DFT results

## monolayer NbOCl2 (NbOI2 type), εxx = εyy = +2%, geometry optimized from a polar structure
r2SCAN+rVV10 results
remark: not checked against measurements
min. Nb-O bond length (Nb CN 6): 1.79 angstrom
largest Nb–O interatomic distance for Nb with 6 neighbours: 2.15 angstrom
min. Nb-Cl bond length (Nb CN 6): 2.45 angstrom
largest Nb–Cl interatomic distance for Nb with 6 neighbours: 2.54 angstrom

## gaseous Nb(OEt)5⁺, doublet, cation of: pentaethoxoniobium
ωB97X-D3(BJ) results
length of the shortest bond between central Nb and ligand O: 1.824 angstrom
maximum Nb–O distance (central atom to ligand): 2.345 angstrom
minimum O-Nb-O angle: 78 degrees
largest O–Nb–O bond angle: 179 degrees

## 2D NbOI2 (monolayer, NbOI2 prototype), uniform polarization reversal at fixed lattice, at the transition state
r2SCAN+rVV10 results
remark: not checked against measurements
min. Nb-O bond length (Nb CN 6): 1.84 angstrom
largest Nb–O interatomic distance for Nb with 6 neighbours: 2.05 angstrom
min. Nb-I bond length (Nb CN 6): 2.78 angstrom
largest Nb–I interatomic distance for Nb with 6 neighbours: 2.90 angstrom

## monolayer NbOBr2 (NbOI2 type), at +4% biaxial strain, uniform polarization reversal at fixed lattice, at the transition state
r2SCAN+rVV10 results
remark: not checked against measurements
min. Nb-O bond length (Nb CN 6): 1.78 angstrom
largest Nb–O interatomic distance for Nb with 6 neighbours: 2.25 angstrom
min. Nb-Br bond length (Nb CN 6): 2.59 angstrom
largest Nb–Br interatomic distance for Nb with 6 neighbours: 2.71 angstrom